DFT-r2SCAN predicts that Ta on the Si site at the (011) twin boundary in C54 TiSi$_{2}$ (most stable site, one solute atom per 1.13 nm², with a the shortest axis and c the longest) has a shortest Ta-Si distance from the solute of 2.49 Å, a shortest Ta-Ti distance from the solute of 2.59 Å, a Bader charge of the Ta solute of 0.39 e and a Voronoi volume of the Ta solute of 14.7 Å³.